compound; case; functional; remark; result
m-Hf₀.₅Zr₀.₅O₂ (001) slab in vacuum (P21/c, 6 cation layers); bare, with alternating planes of hafnium and zirconium; HSE06 on r2SCAN+rVV10 geometries; not checked against measurements; "surface energy σ (mean of both faces) 1.54 J/m2; ΔE vs. bulk monoclinic (P21/c) 426.5 meV per cation; parent-crystal ΔE vs. bulk monoclinic (P21/c) 0.1 meV per cation; vacuum-level difference ΔE_vac between the two sides (absolute value) 0.10 eV"
bare Mo(110) surface; "reaction [C4H7O]* + Mo(cht)(CO)3 → [C4H7O]Mo(cht)(CO)2* + CO (Mo(cht)(CO)3 = tricarbonyl(cycloheptatriene)molybdenum) at a full inhibitor layer of butanal (bound by butanal → C4H7O* + ½ H2; 5.9 per nm²), less one molecule per cell,, 1.54 nm² surface unit cell"; r2SCAN+rVV10; "not checked against measurements; a spectator ligand has slipped on or left its metal; an unconfirmed saddle"; "apparent barrier (transition state vs. separated reactants) 1.96 eV; activation barrier relative to the adsorbed state 2.63 eV"
the aqueous oxidation of the Si-Ge bond of Si(OSiH3)2(GeH3)-GeH3 (a cluster model of SiGe under its native oxide) by HO2⁻; 3 further explicit waters, etchant at 1 mol/L, multistep oxidation; ωB97M-V/C-PCM//B3LYP-D4; "this method missed its lab check; the change with temperature is unreliable; rough, as its top isn't a saddle; ωB97M-V's barriers for Ge and SiGe are far above those from measured etch rates"; log10 of the Eyring rate constant per bond (s⁻¹) at 80 °C and 1 M etchant 5.8
the reaction CHCHCHCCH* → CHCHCH* + CHC* on Hf/N-terminated HfN(100); -; optB88-vdW//rev-vdW-DF2; "not checked against measurements; the program warned about an electronic state"; reaction energy for separately adsorbed reactants and products 0.33 eV